First-principles data

Within PBE+D3(BJ), W4S5Se3 (Cm) (Cm order with 25% unlike pairs) is found to have an energy relative to the Cm order with 35% unlike pairs of -0.905 meV/atom.